Sc$_{2}$TeO$_{6}$ (scandium tellurate) (P4$_{2}$/mnm), chlorine substituting for oxygen, site 4f at 0.29 0.29 0, in the growth that favours it most by r²SCAN with HSE06 band edges (remark: further charges may be stable) → formation energy for E$_{F}$ in the middle of the band gap 2.96 eV